First-principles data

[r²SCAN] tetragonal WSi2 (I4/mmm, #139), vacancy-assisted Li migration, replacing silicon, with a silicon-site vacancy as its partner (remark: not checked against measurements; activation energies built on it missed their lab check): E_m in the (001) plane = 0.42 eV, upper bound on the migration barrier for three-dimensional diffusion = 2.13 eV, highest transition-state energy among the impurity hops, referenced to the ground-state impurity–vacancy complex = 0.27 eV
[RPBE] Rh (Fm-3m), Ta migration by the vacancy mechanism, path: the lowest for long-range travel, on Rh's site, paired with a vacancy of Rh: migration energy barrier = 1.74 eV
[r²SCAN] orthorhombic Mo2C (Pbcn, #60), vacancy-assisted Ni migration, substituting for Mo, with an Mo vacancy partner, cell setting a < c < b (remark: not checked against measurements; a lower path may be missing; activation energies built on it missed their lab check): energy barrier for migration parallel to [001] = 2.82 eV, upper bound on the migration barrier within the (010) plane = 2.84 eV, upper bound on the migration barrier for three-dimensional diffusion = 2.92 eV, highest transition-state energy among the impurity hops, referenced to the ground-state impurity–vacancy complex = 1.68 eV
[RPBE] orthorhombic Rh2Si (Pnma, #62), Si_Rh-V_Rh pair (remark: the same calculation in r2SCAN missed its lab check on diffusion in compounds): migration energy along the c axis = 1.10 eV, Q∥c (formation plus migration), stoichiometric crystal at 300 °C = 4.69 eV, migration barrier along the c axis relative to the lowest metastable state on the path = 1.05 eV
[r²SCAN] GaP, As hopping between interstitial positions, path: the lowest for long-range travel, charge -1 (remark: not checked against measurements): migration energy barrier = 1.06 eV
[r²SCAN] Re2Al (I4/mmm), interstitial Al (remark: this method missed its lab check on diffusion in compounds; a lower path may exist): migration barrier perpendicular to the c axis = 0.16 eV, activation energy for diffusion in the basal plane (formation + migration), stoichiometric crystal at 300 °C = 7.70 eV, activation energy for basal migration, measured from the lowest-lying metastable configuration on the path = 0.11 eV, migration energy along the c axis = 1.25 eV, Q∥c (formation plus migration), stoichiometric crystal at 300 °C = 8.79 eV, migration barrier along the c axis relative to the lowest metastable state on the path = 1.20 eV
[GGA-PBEsol] Al monovacancy on the Al termination of CsCl-type RuAl(111), bulk-terminated, minimum-surface-energy termination (remark: the same calculation in r2SCAN missed its lab check on pure metals' adatoms; this ideal face wouldn't be stable in equilibrium; uses lower magnetic states in which it wasn't relaxed): migration energy barrier = 1.21 eV, diffusion activation energy including the defect formation energy, for the stoichiometric crystal at 300 °C = 1.75 eV
[PBEsol on r²SCAN geometries] cubic TiC (Fm-3m, #225), Mg hopping between interstitial positions (remark: not checked against measurements): barrier to long-range 3D migration = 2.69 eV, formation energy of the highest transition state for Mg migration, referenced to bulk Mg = 9.80 eV, true interstitial energy above the ground-state configuration on a host lattice site = 1.51 eV, diffusion barrier between interstitial sites, excluding paths that rest on a host atom's site = 1.18 eV